rutile TiO2 in P42/mnm, titanium-site nickel, defect charge +2, total spin 1, approximate point group Cs by DD-PBE0 on HSE06 geometries (remark: a lower, rearranged state exists; the ground state is unsure) → total spin population on the Ni atoms 0.01 electrons, total spin population on the O atoms 2.09 electrons, total spin population on the Ti atoms -0.10 electrons